Calculated properties

At the HSE06 on r2SCAN geometries level, an O atom (bonded to 1 In, 2 Ga and 1 Zn; to 1 In and 2 Ga without the defect; 2.51 Å from the defect) at interstitial H (charge -1; as H on metal; nearest metals Ga at 1.6 Å, Ga at 2.2 Å, In at 2.2 Å, Ga at 2.8 Å and Zn at 3.0 Å) in amorphous InGaZnO4 (cooled at 270 K/ps) (remark: such values missed their lab check; a learned potential made the glass; usually not the lowest form at this charge) shows a quadrupole coupling C_Q of ¹⁷O of -2.43 MHz.